A phosphorus-for-oxygen substitution in alpha-Al2O3 (charge +1, atom: Al with 5 O at 1.74 to 2.28 Å and 1 P at 2.20 Å, 2.2 Å from the defect) was studied in r2SCAN, where its Bader charge of Al (ground state) equals 2.47 e and its change in the Bader charge of Al (from the perfect crystal) equals -0.04 e.
The gallium-vacancy pair (Ga_Al–V_N) in AlN (net charge -1 e) was studied in r2SCAN (remark: the vacancy's electrons may be shared out unevenly), where its Bader charge of Al (mean over 4 atoms 3.2 Å from the defect's centre) equals 2.41 e, its Bader charge of N (one atom 3.7 Å from the defect's centre) equals -2.42 e, its Bader charge of Al (one atom 3.9 Å from the defect's centre) equals 2.41 e, its Bader charge of Al (one atom 4.0 Å from the defect's centre) equals 2.41 e and its Bader charge of N (mean over 2 atoms 4.0 Å from the defect's centre) equals -2.45 e.